Computed values

crystal & space group & system & theory & result & observed \\
\hline
W4S3Se5 & P3m1 & (0001) plane strained biaxially by -1.2% & rVV10 & lowest zone-center optical phonon frequency (negative if imaginary) 15.20 cm-1 & - \\
MgB2C2 & Pnnm & +5.4% shear, axes [010] and [001] & r²SCAN & lowest zone-center optical phonon frequency (negative if imaginary) 150.7 cm-1; relative permittivity ε_r (electronic contribution, averaged over directions) 7.731; polarization-averaged long-wavelength refractive index 2.780 & - \\
4H-ZnS & P63mc & under an applied pressure of 7.5 GPa & GGA-PBEsol & lowest zone-center optical phonon frequency (negative if imaginary) 44.19 cm-1; average κ_L at room temperature 30.33 W m-1 K-1; in-plane (⊥ c) lattice thermal conductivity at room temperature 31.04 W m-1 K-1; lattice contribution to the c-axis thermal conductivity at room temperature 28.92 W m-1 K-1; mean κ_lat of the monoisotopic crystal at room temperature 35.01 W m-1 K-1 & ZnS (F-43m) at ambient pressure: thermal conductivity 27 W/(m K) (m-ZnS grade); ZnS (phase not stated) at ambient pressure: thermal conductivity 27 W/(m K) (grade ZnS(m)); ZnS (wurtzite, P63mc) at ambient pressure: thermal conductivity 27 W/(m K) (in the basal plane) \\
NbCsNa2O4 & I-42m & - & HSE & lowest zone-center optical phonon frequency (negative if imaginary) 90.52 cm-1 & - \\
HfFe4Si3 & P4/mmm & - & HISS & lowest zone-center optical phonon frequency (negative if imaginary) 185.8 cm-1 & - \\
Cd3HgSe2Te2 & Cmm2 & - & PET-OMAD-S (machine-learned potential) & lowest zone-center optical phonon frequency (negative if imaginary) 18.31 cm-1 & - \\
Cs2AgInCl6 double perovskite & Fm-3m & - & GGA-PBEsol & lowest zone-center optical phonon frequency (negative if imaginary) 35.99 cm-1; Δn (n_e − n_o) 0.000 & - \\
PdTiZr & P4/nmm & - & r²SCAN & lowest zone-center optical phonon frequency (negative if imaginary) 82.79 cm-1 & - \\
GaBAs2 & P-4m2 & at 6 GPa & GGA-PBEsol & lowest zone-center optical phonon frequency (negative if imaginary) 99.87 cm-1; average κ_L at room temperature 60.24 W m-1 K-1; in-plane (⊥ c) lattice thermal conductivity at room temperature 64.90 W m-1 K-1; mean κ_lat of the monoisotopic crystal at room temperature 63.05 W m-1 K-1 & - \\
YZrIr2Al & I-4m2 & -2.4% uniaxial strain along [001] & GGA-PBEsol & lowest zone-center optical phonon frequency (negative if imaginary) 86.56 cm-1 & - \\
Ni2PdVGe2 & P4mm & under an applied pressure of 5 GPa & PET-OMAD-S (machine-learned potential) & lowest zone-center optical phonon frequency (negative if imaginary) 89.30 cm-1 & - \\
Cu4NiRu & P4/mmm & - & GGA-PBEsol & lowest zone-center optical phonon frequency (negative if imaginary) 87.72 cm-1; phonon-limited in-plane resistivity ρ_ab at room temperature 9.210 μΩ cm; phonon-induced electrical resistivity in the c direction at room temperature 24.70 μΩ cm; mean free path l_e of conduction electrons at room temperature 9.976 nm & - \\